Simulation summary

- beta-Ga₂O₃ [C2/m], vacant O lattice site, threefold (two tetrahedral Ga neighbors) O site, neutral: DFT-PBEsol (remark: a lower structure may have been missed; this charge state may not be the stable one) distance from the vacant site to Ga (the 2 nearest Ga) 1.60 Å, distance from the vacant site to Ga (the 3rd nearest Ga) 2.07 Å
- cubic GaAs, vacant As lattice site, net charge +3 e: DFT-r2SCAN (remark: a lower structure may have been missed; this charge state may not be the stable one) distance from the vacant site to Ga (the 4 nearest Ga) 2.98 Å
- zinc-blende GaP [F4̄3m], vacant P lattice site, net charge +3 e: DFT-r2SCAN (remark: a lower structure may have been missed; this charge state may not be the stable one) distance from the vacant site to Ga (the 4 nearest Ga) 2.89 Å